Calculated properties

Calculations on Ba2DyOsO6 (Fm-3m) with r2SCAN yield an electron density of states mass of 1.5 m_e, an effective density of conduction states at 300 K of 4.6e+19 per cm³, a distance to the next conduction band of its spin of 0.63 eV, a hole mass of 2.1 m_e, a hole density of states mass of 3.2 m_e and an effective density of valence states at 300 K of 1.4e+20 per cm³.

With r2SCAN, we obtain for BaCdAsF (P4/nmm) an electron density of states mass of 0.37 m_e, an effective density of conduction states at 300 K of 5.7e+18 per cm³, a distance to the next conduction band of 0.32 eV, a hole mass of 0.56 m_e, a hole density of states mass of 2.6 m_e and an effective density of valence states at 300 K of 1.1e+20 per cm³.